Simulation summary

## amorphous form of In2O3, In atom (bonded to 6 O; 3.68 Å from the defect) at an O vacancy (charge +2; the missing O was bonded to 3 In; nearest metals In at 2.2 Å, In at 2.4 Å, In at 2.6 Å, In at 3.0 Å and In at 3.4 Å)
LAK on r²SCAN geometries results
remark: such values missed their lab check, which had only other elements; a learned potential made the glass
¹¹⁵In quadrupolar coupling constant C_Q: -373 MHz

## amorphous 1:4:1 indium-gallium-zinc oxide, In atom (bonded to 5 O; to 4 O without the defect; 2.67 Å from the defect) at interstitial H (charge -1; as a hydroxyl; nearest metals Ga at 2.5 Å, In at 2.7 Å, In at 2.8 Å, In at 3.2 Å and Ga at 3.2 Å)
LAK on r²SCAN geometries results
remark: such values missed their lab check, which had only other elements; a learned potential made the glass; metals trap two of the electrons, and in HSE06 such forms are almost never as stable as charge +1; the sign means little, as η is near 1
¹¹⁵In quadrupolar coupling constant C_Q: -145 MHz

## amorphous 3:1:1 indium-gallium-zinc oxide, In atom (bonded to 6 O at 2.07 to 2.25 Å), melt-quench model no. 5, without defects
r²SCAN with semicore states results
remark: such values missed their lab check, which had only other elements; a learned potential made the glass
¹¹⁵In quadrupolar coupling constant C_Q: -197 MHz

## amorphous In-Ga oxide (In:Ga = 2:1), In atom (bonded to 6 O; 3.72 Å from the defect) at an O vacancy (charge 0; the missing O was bonded to 2 In and 2 Ga; nearest metals Ga at 1.6 Å, Ga at 1.7 Å, In at 2.6 Å, In at 2.8 Å and Ga at 3.4 Å)
r2SCAN meta-GGA results
remark: such values missed their lab check, which had only other elements; a learned potential made the glass; includes a lasting rearrangement of the glass
¹¹⁵In quadrupolar coupling constant C_Q: 186 MHz
electric field gradient asymmetry parameter: 0.52

## amorphous 2:1:1 indium-gallium-zinc oxide, In atom (bonded to 5 O; to 6 O without the defect; 2.16 Å from the defect) at an O vacancy (charge 0; the missing O was bonded to 1 In, 2 Ga and 1 Zn; nearest metals Ga at 1.6 Å, Ga at 1.6 Å, In at 2.2 Å, Zn at 2.4 Å and In at 3.7 Å)
HSE06 on r²SCAN geometries results
remark: such values missed their lab check, which had only other elements; a learned potential made the glass; the sign means little, as η is near 1
¹¹⁵In quadrupolar coupling constant C_Q: -219 MHz

## amorphous In-Zn-O with In:Zn = 1:3, In atom (bonded to 6 O; 3.90 Å from the defect) at an O vacancy (charge +2; the missing O was bonded to 1 In and 4 Zn; nearest metals Zn at 2.0 Å, Zn at 2.1 Å, Zn at 2.3 Å, In at 2.4 Å and Zn at 3.0 Å)
LAK on r²SCAN geometries results
remark: such values missed their lab check, which had only other elements; a learned potential made the glass; includes a lasting rearrangement of the glass
¹¹⁵In quadrupolar coupling constant C_Q: -135 MHz

## amorphous In-Ga-O with In:Ga = 3:1, In atom (bonded to 5 O and 1 H; to 6 O without the defect; 1.94 Å from the defect) at interstitial H (charge -1; as H on metal; nearest metals In at 1.9 Å, In at 1.9 Å, In at 2.4 Å, In at 3.1 Å and In at 3.2 Å)
LAK on r²SCAN geometries results
remark: such values missed their lab check, which had only other elements; a learned potential made the glass; usually not the lowest form at this charge
¹¹⁵In quadrupolar coupling constant C_Q: 161 MHz

## amorphous In-Ga-Zn oxide (In:Ga:Zn = 10:1:1), In atom (bonded to 5 O; 3.77 Å from the defect) at interstitial H (charge +1; as a hydroxyl; nearest metals In at 2.6 Å, Ga at 2.7 Å, In at 2.7 Å, In at 3.3 Å and In at 3.4 Å)
r2SCAN meta-GGA results
remark: such values missed their lab check, which had only other elements; a learned potential made the glass; includes a lasting rearrangement of the glass
¹¹⁵In quadrupolar coupling constant C_Q: 217 MHz
electric field gradient asymmetry parameter: 0.47